Tl2WO3(TeO3) (R3m) by r²SCAN → clamped-ion permittivity ε∞ computed with the r2SCAN functional 5.22
NaPaXe2Br6 (Fm-3m) by r²SCAN → clamped-ion permittivity ε∞ computed with the r2SCAN functional 3.13
PtGa2Se4 (I4/m) by r²SCAN → clamped-ion permittivity ε∞ computed with the r2SCAN functional 8.50
CuC4N3 (Ima2) by r²SCAN → clamped-ion permittivity ε∞ computed with the r2SCAN functional 3.90